Calculated properties

A Mo atom (in MoO2; bonded to 2 O, and to 3 Cu of the surface) of the adsorbed product of the step MoO2Cl* → MoO2* + Cl* (earlier: MoO2Cl2 dissociates at its bond to Cl) on bare Cu(111) (coverage 1.14 per nm²) was studied in r²SCAN+rVV10 (remark: the product may have lower forms), where its minimum Mo–O bond length equals 1.69 angstrom, its maximum Mo–O bond length equals 1.77 angstrom, its length of the shortest bond from molybdenum to surface copper equals 2.49 angstrom, its longest Mo–Cu bond length to the surface equals 3.02 angstrom and its height relative to the topmost heavy atom of the surface before adsorption equals 2.0 angstrom.

gaseous Al(SiCl3)Cl2 (name: dichloro(trichlorosilyl)aluminium) was studied in ωB97X-D3(BJ), where its Al Hirshfeld charge equals 0.46 e, its Hirshfeld charge on the trichlorosilyl ligand equals -0.09 e and its Hirshfeld atomic charge of each terminal Cl bound to the Al centre equals -0.18 e.

Within ωB97X-D3(BJ), gaseous FeCpCl (name: chloro(cyclopentadienyl)iron) is found to have a zero-point energy correction of 2.307 eV.

Within B2GP-PLYP-D3(BJ)//ωB97X-D3(BJ), the dissociation of ScOF into ScF and O in the gas phase (remark: not checked against measurements) is found to have a bond strength (BDE, 0 K) of 6.77 eV.